Calculated properties

Calculations on a CaF$_2$(101) slab [#136] with DFT (r2SCAN) yield an E$_{surf}$ of 0.66 J/m2. When CaF2 (Fm-3m) is measured, the surface energy is 0.45 J/m² (experimental).

With DFT (r2SCAN), we obtain for a Sr$_2$CuVO$_6$(210) slab [#225] an E$_{surf}$ of 0.98 J/m2.

With DFT (r2SCAN), we obtain for a Ga$_4$GeAs$_3$(331) slab [#215] an E$_{surf}$ of 0.76 J/m2.

With DFT (r2SCAN), we obtain for the (102) surface of SrNdAlGeO6 [P4/n] an E$_{surf}$ of 1.43 J/m2.

Calculations on a CaMgTe$_2$(102) slab [#122] with r2SCAN+rVV10 yield an E$_{surf}$ of 0.30 J/m2.

With r2SCAN+rVV10, we obtain for a CuInI$_2$(211) slab [#122] an E$_{surf}$ of 0.16 J/m2.

With DFT (r2SCAN), we obtain for the (11-23) surface of Zr3Re5Os [R-3] an E$_{surf}$ of 2.99 J/m2.

Calculations on a Ti$_5$Nb$_4$Pt$_6$B$_{18}$(0001) slab [#164] with DFT (r2SCAN) yield an E$_{surf}$ of 0.80 J/m2.

With DFT (r2SCAN), we obtain for a V$_2$AlC MAX phase(10-10) slab an E$_{surf}$ of 2.31 J/m2.

With DFT (r2SCAN), we obtain for a Pt$_6$B(001) slab [#15] an E$_{surf}$ of 1.57 J/m2.

Calculations on the (001) surface of Al4SiC4 [Pnnm] with DFT (r2SCAN) yield an E$_{surf}$ of 2.07 J/m2.

Calculations on the (111) surface of Na2BeSiSe4 [C2/c] with DFT (r2SCAN) yield an E$_{surf}$ of 0.18 J/m2.